Calculated properties

Ti4C2SnP [P-6m2] by HSE06 => density of states within about 0.2 eV of the Fermi level 0.245 states/eV per atom
tetragonal intermetallic MgMnCo2 [P4/mmm], (001) biaxial strain, ε = -2.25% by PBEsol => density of states within about 0.2 eV of the Fermi level 0.736 states/eV per atom, mean Fermi velocity 2.141 10⁵ m/s, spin polarisation near the Fermi level 70.06 %, largest spin moment on one atom 1.916 μB, energy relative to the unstrained cell 8.779 meV/atom, mean in-plane stress, positive in tension -5.291 GPa
monoclinic zirconium monogermanide [Cm], at 3 GPa by HISS+SOC => computed band gap 0.00 eV [experiment: ZrGe (Pnma) at ambient pressure: band gap 0 eV (metallic, no gap)]
tetragonal Si3GeSn2 [I-4m2], +3% equibiaxial strain in (001), other strain components zero by LDA => energy relative to the unstrained cell 19.88 meV/atom, mean in-plane stress, positive in tension 4.152 GPa
AgScGeO4 [I-4] by PBEsol => elastic Debye temperature 231.3 K
HgSnSe [Cmme], at 6 GPa by PBEsol => volume 23.0 Å³ per atom
monoclinic In2Al2N3Sb [Pm] by HSE06 => volume 16.5 Å³ per atom
orthorhombic intermetallic Mo2PtAg [Pmm2] by HSE12s => density of states within about 0.2 eV of the Fermi level 0.459 states/eV per atom, mean Fermi velocity 4.811 10⁵ m/s
cubic iron niobium fluoride (FeNbF6) [Fm-3m], +1% equibiaxial strain in (001), other strain components zero by r2SCAN => computed band gap 0.00 eV
InAl4P5 [Cm] by r2SCAN => energy of formation -0.67 eV per atom
orthorhombic titanium boride (Ti3B4) [Immm] by AM05 => density of states within about 0.2 eV of the Fermi level 0.351 states/eV per atom
Mg4ZnO5 [Immm] by PET-OMAD-S (machine-learned potential) => shear modulus (Hill average) 113.8 GPa, Young's modulus (Hill average) 279.4 GPa, Poisson's ratio (Hill average) 0.228, longitudinal speed of sound in a polycrystal 8.698 km/s, transverse speed of sound in a polycrystal 5.166 km/s, elastic Debye temperature 805.6 K